Simulation summary

formula  space group  theory  CIELAB lightness  colour parameter a*  b* value  C*
tetragonal Al4Au4Mg5  #87  DFT (r2SCAN)  90  0.00  1  1
YScAu4Zn2  R-3m  DFT (r2SCAN)  81  3  7  7
hexagonal Rh6SrSb3As  #187  DFT (r2SCAN)  77  -3  3  4
monoclinic HfSc2Sr3As6  #12  r2SCAN+rVV10  65  -2  5  5
rhombohedral ordered Y2Mg0.5Zn0.5Ag  #166  DFT (r2SCAN)  73  2  4  5
orthorhombic Ga2PdMgSr  #44  DFT (r2SCAN)  83  -4  4  5
monoclinic Al3W  #12  DFT (r2SCAN)  76  -1  -1  2
orthorhombic Pt5Mg3  #55  DFT (r2SCAN)  84  -1  3  3